In3GaSe4 in P3m1, Pb substituting for In (site 1 of 3), 8.33% Pb; PBE+D3(BJ) (remark: doubtful: the moment doesn't fit the electron count, so bands are partly filled on this k-mesh); net spin moment of the cell 0.620 μB; largest spin moment on one atom 0.094 μB
ordered W0.75Mo0.25Se1.75Te0.25 in No. 8, neutral Mo_Se defect (site 3 of 7), 24-site supercell; rVV10; net spin moment of the cell 2 μB; largest spin moment on one atom 1.340 μB
ZrTi3O8 in C222, Ta substituting for Ti (site 1 of 2), 1 in 9; LDA (remark: doubtful); net spin moment of the cell 0.285 μB; largest spin moment on one atom 0.044 μB
In2AlN3 in No. 156, neutral F_i defect, 36-site supercell; PBE+D3 (remark: doubtful); net spin moment of the cell 0.000 μB; largest spin moment on one atom 0.000 μB
BaPCl in No. 9, S_Cl defect, ε_biaxial = -3%, strain plane (001) in the ordered-cell basis, S doping level 12.5%; HSE06@PBE (remark: doubtful); net spin moment of the cell 1 μB
Fe2Co4InSb in R-3m, Hg substituting for In, 1 in 4; PBE; net spin moment of the cell 45.44 μB; largest spin moment on one atom 2.964 μB
ordered TiNCl0.5Br0.5, neutral v_Ti defect (site 2 of 2) in a sheet, 24-site supercell; PBE (remark: doubtful: the moment doesn't fit the electron count, so bands are partly filled on this k-mesh); net spin moment of the cell 3.523 μB; largest spin moment on one atom 0.445 μB
K6Cl5Br in No. 12, S_Cl defect (site 1 of 3), S doping level: 20%; PBEsol; net spin moment of the cell 1 μB
zinc chromite in No. 227, neutral v_Zn defect, 28-site supercell; PBEsol (remark: not the ground state); net spin moment of the cell 22 μB; largest spin moment on one atom 2.671 μB
rhombohedral lithium metaniobate in No. 161, Ti_Nb defect, 1 out of 8; PBEsol; net spin moment of the cell 1 μB; largest spin moment on one atom 0.143 μB
ordered W0.5Mo0.5SSe in No. 156, Fe_Mo defect, 1 out of 4; PBE; net spin moment of the cell 2 μB; largest spin moment on one atom 1.953 μB
Zn3In2S6 in P3m1, neutral In vacancy (6-fold site), 33-atom cell; r²SCAN+D3(BJ) (remark: doubtful: the moment doesn't fit the electron count, so bands are partly filled on this k-mesh); net spin moment of the cell 1.933 μB; largest spin moment on one atom 0.293 μB
CdInAlO4 in No. 160, Ag_Cd defect, 1 out of 4; PBE; net spin moment of the cell 1 μB; largest spin moment on one atom 0.301 μB
titanium(IV) oxide in No. 5, Cl_O defect (site 3 of 5), 1 out of 16; LDA+U; net spin moment of the cell 1 μB; largest spin moment on one atom 0.471 μB
Ga6P5As in No. 156, neutral H_i defect, 48-site supercell; PBEsol (remark: doubtful); net spin moment of the cell 0.496 μB; largest spin moment on one atom 0.014 μB
Mg3ZnO4 in Cmmm, Sb substituting for Mg (site 1 of 2), under -1% of biaxial strain in the (001) plane ({110} on the underlying cubic axes), 16.7% Sb; PBEsol (remark: doubtful); net spin moment of the cell 0.122 μB; largest spin moment on one atom 0.024 μB
BiSbN2F2 in No. 15, neutral v_Sb defect, 24-site supercell; PBE+D3(BJ); net spin moment of the cell 4.999 μB; largest spin moment on one atom 0.728 μB
Zn15P2S13 in P1, close pair; r2SCAN (remark: doubtful); net spin moment of the cell 0.125 μB; largest spin moment on one atom 0.025 μB; interaction energy of the pair (negative for attraction) -0.584 eV
rutile hafnium(IV) oxide, neutral v_Hf defect, 24-site supercell; PBEsol; net spin moment of the cell 3.995 μB; largest spin moment on one atom 0.615 μB
Ag2ZnO4 in I41/amd, Ga substituting for Zn, 1 in 4; PBE (remark: doubtful); net spin moment of the cell 0.000 μB; largest spin moment on one atom 0.000 μB
magnesium chromite in No. 141, neutral v_Cr defect, 28-site supercell; r2SCAN; net spin moment of the cell 2 μB; largest spin moment on one atom 2.842 μB
KNaVF6 in No. 216, Ta_V defect, 1 out of 4; PBEsol; net spin moment of the cell 4.001 μB; largest spin moment on one atom 1.254 μB
zinc metasilicate in No. 44, N_O defect (site 4 of 4), N doping level: 8.33%; r2SCAN; net spin moment of the cell 1 μB; largest spin moment on one atom 0.536 μB
ordered In0.25Ga0.75Te0.25Se0.75 in No. 156, P_Se defect (site 2 of 3), 1 out of 12; PBE+D3(BJ) (remark: doubtful: the moment doesn't fit the electron count, so bands are partly filled on this k-mesh); net spin moment of the cell 0.556 μB; largest spin moment on one atom 0.050 μB
ordered Si0.5Ge2.5N4 in No. 82, Ga_Ge defect (site 2 of 2), Ga doping level: 10%; PBE; net spin moment of the cell 0.999 μB; largest spin moment on one atom 0.070 μB
low kalsilite (KAlSiO4), neutral v_Al defect, 42-site supercell; PBEsol; net spin moment of the cell 3 μB; largest spin moment on one atom 0.457 μB
MnNbO4 in No. 65, W_Nb defect, 1 out of 6; PBE (remark: doubtful); net spin moment of the cell 0.194 μB; largest spin moment on one atom 3.774 μB
zinc-blende aluminium arsenide in No. 216, Si_Al defect, 1 out of 16; PBE0 (remark: doubtful); net spin moment of the cell 0.000 μB; largest spin moment on one atom 0.000 μB
ordered Hf0.5Zr0.5SiO4 in No. 82, neutral v_Si defect (site 2 of 2), 60-site supercell; PW91; net spin moment of the cell 4 μB; largest spin moment on one atom 0.721 μB
InGa2N3 in No. 186, Pb_In defect, 1 out of 6; RPBE (remark: doubtful); net spin moment of the cell 0.121 μB; largest spin moment on one atom 0.037 μB
Al4BAs5 in Cm, neutral As vacancy (site 2 of 5), 30-atom cell; r2SCAN; net spin moment of the cell 1.001 μB; largest spin moment on one atom 0.265 μB
scheelite-type lutetium vanadate, neutral Va_O defect, 24-site supercell; AM05; net spin moment of the cell 1.998 μB; largest spin moment on one atom 1.425 μB